Computed values

With DFT (r2SCAN), we obtain for Al$_{12}$Pd$_6$Sr (space group R-3m) an imaginary dielectric function ε$_2$ (interband only) at 0.5 eV of 56, an imaginary dielectric function ε$_2$ (interband only) at 0.75 eV of 50, an imaginary dielectric function ε$_2$ (interband only) at 1 eV of 42, an imaginary dielectric function ε$_2$ (interband only) at 1.25 eV of 32, an imaginary dielectric function ε$_2$ (interband only) at 1.5 eV of 32 and an imaginary dielectric function ε$_2$ (interband only) at 2 eV of 29.
Calculations on In$_2$LaSnTe$_4$ (space group P2/m) with r2SCAN+rVV10 yield an imaginary dielectric function ε$_2$ (interband only) at 0.5 eV of 24, an imaginary dielectric function ε$_2$ (interband only) at 0.75 eV of 14, an imaginary dielectric function ε$_2$ (interband only) at 1 eV of 4.5, an imaginary dielectric function ε$_2$ (interband only) at 1.25 eV of 3.6, an imaginary dielectric function ε$_2$ (interband only) at 1.5 eV of 9.3 and an imaginary dielectric function ε$_2$ (interband only) at 2 eV of 19.